Formula  Symmetry  Method  Mean atomic volume [A^3/atom]
Cs2SbBr5  Pnma  r2SCAN+rVV10  38.0
FePd₇  No. 139  r2SCAN+rVV10  14.5
LaIrAl₄  No. 51  r2SCAN  19.2
BaSn₂P₂  No. 166  r2SCAN+rVV10  27.4